{"formula": "Ce2Ni21B6", "sg": "Fm-3m", "case": "(110)-oriented surface, nonmagnetic calculation", "xc": "r2SCAN", "work function [eV]": 4.5}
{"formula": "Y5Ge3", "sg": "P6_3/mcm", "case": "(10-12)-oriented surface", "xc": "r2SCAN", "work function [eV]": 3.4}
{"formula": "Ge3Te4", "sg": "R-3m", "case": "(0001)-oriented surface", "xc": "r2SCAN+D4", "work function [eV]": 4.9}
{"formula": "TaTeS", "sg": "P21/m", "case": "(001) surface", "xc": "r2SCAN+rVV10", "work function [eV]": 5.4}